Simulation summary

compound  symmetry  system  theory  remark  result  measured
GeS2  Fdd2  -  N12-SX  -  calculated band gap 3.71 eV  GeS2 (amorphous): optical gap = 3.15 eV
A15 SnNb3  -  Sn-site Ge, 1 out of 8  r²SCAN  -  lattice constant a 5.285 Å; mean distance from the doped site to its 12 nearest neighbours 2.876 Å; change in volume per atom -1.060 %  -
MoWSeTe3  Pmn21  -  LDA  -  calculated smallest direct gap 0.877 eV  -
Al2ZnPtY  I4mm  neutral interstitial H, pure-element reservoirs, 25-atom supercell  vdW-DF2  doubtful: it includes the strain energy of another functional's geometry  defect formation energy 0.55 eV  -
Nb2CN(100) surface  Imm2  8.9 Å thick film  MACE-MPA-0 (machine-learned potential)  -  surface energy 2.13 J/m2  -
Cs2BaI4  C2/m  -  LAK  -  hole mass (harmonic mean over directions) 1.001 m_e  -
Ca4LiB3N6  Im-3m  Ca-site Sb, doped with 25% antimony  PBEsol  -  lattice constant a 7.178 Å; change in volume per atom 4.711 %  -
TaNb3Ru2  Amm2  -  MACE-MPA-0 (machine-learned potential)  -  energy of formation -0.21 eV/atom  -
Re7U4Si6  Im-3m  neutral vacancy on the U sublattice, pure-element reservoirs, 34-atom supercell  r2SCAN+D3(BJ)  -  defect formation energy 4.18 eV  -
B1 ScAs(001) surface  -  16.2 Å thick film  PBEsol  -  density of states within about 0.2 eV of the Fermi level 0.136 states/eV per atom  -
TiHf3Sr4O12  P-1  neutral vacancy on the Sr sublattice (8-fold site), pure-element reservoirs, 40-atom supercell  PBEsol  doubtful  defect formation energy 8.90 eV  -
Sn3SiC2  P1  -  r²SCAN  -  density of states within about 0.4 eV of the Fermi level 0.136 states/eV per atom  -
TiZnBaSe4(100) surface  P4/nbm  16.3 Å thick film  r2SCAN+D3(BJ)  -  calculated smallest direct gap 2.130 eV  -
ZnCdSSe(110) surface  Pmn21  14.0 Å thick film  MS1  doubtful: it includes the strain energy of another functional's geometry  surface energy 0.32 J/m2  -
Li2CdCoN2  Cm  -  r²SCAN  -  Poisson's ratio (Hill average) 0.307; longitudinal speed of sound in a polycrystal 4.693 km/s; transverse speed of sound in a polycrystal 2.478 km/s; elastic Debye temperature 368.2 K  -
Rh2La(10-10) surface  P63/mmc  4.6 Å thick film  PBEsol  -  surface energy 1.60 J/m2  -
ordered Sn0.2Ge0.4Si0.4  P-1  Sn-site Pb, 1 out of 6  HSE06  doubtful: it includes the strain energy of another functional's geometry  substitution energy 0.62 eV  -
Pt4Sr2Si3(100) surface  I-4m2  6.2 Å thick film  r²SCAN  -  surface energy 1.16 J/m2  -
Ga2In2Te5S  Cm  -  HSE06+D3(BJ)  -  onset of strong absorption (10 per μm) 2.009 eV; reflectance at 589 nm 35.09 %; refractive index at 589 nm 3.809; extinction coefficient at 589 nm 0.588; refractive index at 193 nm 1.680; extinction coefficient at 193 nm 2.405  -
Zn6Pt5Rh  P2/m  neutral vacancy on the Zn sublattice (next to 6 Pt, 2 Rh and 4 Zn), pure-element reservoirs, 24-atom supercell  TM  doubtful: it includes the strain energy of another functional's geometry  defect formation energy 2.64 eV  -
NiY2Si2(001) surface  C2/m  8.8 Å thick film  r²SCAN  -  work function 3.01 eV  -
Mo3BaTe3  P63/m  -  PET-MAD-S 1.6 (machine-learned potential)  without LO-TO splitting  top optical phonon 236 cm-1  -
Mg2Sr2SiGe  P4mm  -  HISS  -  density of states within about 0.4 eV of the Fermi level 0.040 states/eV per atom  -
Ga2PdPtLa(100) surface  P4/nmm  8.6 Å thick film  r2SCAN+SOC  -  work function 3.93 eV  -